Simulation summary

According to r²SCAN, KCo3CrO8 (Cm) has a magnetic moment per atom of 0.00 μB per atom.
At the r2SCAN+rVV10 level, Ge9As2Te9 (Cm) shows a magnetic moment per atom of 0.00 μB per atom.